First-principles data

We ran r2SCAN ΔSCF on B on Si's site next to a vacancy of N in Si2N2O (Cmc21) (charge 0, atom: N with 1 B at 1.46 Å and 2 Si at 1.74 Å, 1.5 Å from the defect) (remark: such values missed their lab check) and found that its core-level N 1s binding-energy shift (relative to the perfect crystal) is 0.26 eV, its initial-state part of the N 1s shift (relative to the perfect crystal) is 0.33 eV and its final-state (screening) part of the N 1s shift (relative to the perfect crystal) is -0.07 eV.